crystal, symmetry, case, theory, remark, result
α-quartz SiO2, P3221, "B on Si's site next to P on Si's site, charge -1, spin 1/2, about C1 symmetry, nucleus: O with 1 P at 1.61 Å and 1 Si at 1.62 Å, 1.61 Å from the atom with the most spin, the lower in isotropic coupling's size of 2 such", HSE06, this charge is never the stable one, isotropic ¹⁷O hyperfine coupling a -19.9 MHz; axial ¹⁷O hyperfine coupling b (A∥ = a + 2b) -3.31 MHz; quadrupole coupling eQVzz/h of ¹⁷O -7.82 MHz; field-gradient asymmetry η 0.33; net spin on the atom (in its Voronoi cell) 0.021 electrons; net s spin on the atom (in its PAW sphere) 0.002 electrons
monoclinic hafnium oxide, -, "N dopant on an O site neighboring a C dopant on an O site, charge 0, spin 1/2, on the O site with 4 Hf at a mean 2.20 Å and the O site with 3 Hf at a mean 2.08 Å, about C1 symmetry, nucleus: O with 3 Hf at 2.02 to 2.14 Å, 2.92 Å from the atom with the most spin", r2SCAN on HSE06 geometries, this charge is never the stable one; in a test radical the isotropic part was over 25% off the all-electron value, isotropic ¹⁷O hyperfine coupling a -10.5 MHz; axial ¹⁷O hyperfine coupling b (A∥ = a + 2b) -4.12 MHz